Calculations on NiGeTaO6 in P42nm with r2SCAN+U yield a net magnetic moment of 0.1 μB/atom.
With DFT (r2SCAN), we obtain for AgCrTiS₄ in P2, No. 3 a net magnetic moment of 0.0 μB/atom.
With r2SCAN+U, we obtain for LiMn₂(PO₄)₂·2H₂O in P1, No. 1 a net magnetic moment of 0.0 μB/atom.
With r2SCAN+U, we obtain for K₄U₃MoO₁₂ in I4/mmm, No. 139 a net magnetic moment of 0.2 μB/atom.
With r2SCAN+U+rVV10, we obtain for Tl5FeCl8 in F-43m a net magnetic moment of 0.0 μB/atom.
Calculations on CoIrS₄ in P2₁/c, No. 14 with DFT (r2SCAN) yield a net magnetic moment of 0.3 μB/atom.
With r2SCAN+rVV10, we obtain for K₂Cu₂NpSe₄ in C2/m, No. 12 a net magnetic moment of 0.0 μB/atom.
With DFT (r2SCAN), we obtain for AgCuGaF₆ in C2/c, No. 15 a net magnetic moment of 0.0 μB/atom.
With DFT (r2SCAN), we obtain for Ti₃MoCo₂ in P4/mmm, No. 123 a net magnetic moment of 0.0 μB/atom.
Calculations on V₂Te in P4/nmm, No. 129 with r2SCAN+rVV10 yield a net magnetic moment of 0.0 μB/atom.
Calculations on Y₄AuN₃ in P6₃/mmc, No. 194 with DFT (r2SCAN) yield a net magnetic moment of 0.1 μB/atom.
With DFT (r2SCAN), we obtain for Sc₄Co₂Ga₅ in P2/m, No. 10 a net magnetic moment of 0.1 μB/atom.